Relaxed structures from a DFT study of the aqueous oxidation of the Ge-Ge bond of GeH(OH)2-GeH3 (a cluster model of germanium) by H2O2; 3 further explicit waters, multistep oxidation

They can include metastable forms and fragments. Learned potentials proposed many of the starting structures.

An intermediate (2 Ge, 14 H and 7 O atoms, singlet), relaxed in B3LYP-D4 in a continuum of water:
23
pbc="F F F"
O 0.383 -1.636 -1.255
Ge -1.028 -1.638 -0.049
O -1.486 -3.453 -0.338
Ge -0.38 -1.717 2.308
O -0.965 1.407 -0.762
O -0.506 0.472 0.273
O 0.351 0.556 -2.686
O 0.099 3.522 0.139
O 1.886 1.597 0.835
H 0.412 -2.498 -1.701
H -2.327 -1.093 -0.666
H -0.881 -4.051 0.127
H -1.569 -1.29 3.191
H 0.819 -0.799 2.612
H 0.003 -3.168 2.667
H -0.599 2.331 -0.442
H 1.068 1.05 0.682
H 0.474 -0.342 -2.252
H -0.401 1.139 -1.63
H 0.401 4.133 -0.552
H 0.909 3.047 0.457
H 2.101 1.475 1.772
H 1.234 0.956 -2.73
